silicon (Si), manganese interstitial (Mn_i), charge 0, spin 3/2, about C3v symmetry, nucleus: Si with 4 Si at 2.32 to 2.38 Å and 1 Mn at 2.48 Å, 2.48 Å from the atom with the most spin | DD-PBE0 on HSE06 geometries (remark: the isotropic part lacks core polarization) | isotropic ²⁹Si hyperfine coupling a 5.70 MHz | axial ²⁹Si hyperfine coupling b (A∥ = a + 2b) 1.41 MHz